DFT results

MgCuF6 (space group No. 12) was studied in PBEsol, where its mean distance from the Mg site to its 10 nearest neighbours equals 2.422 Å.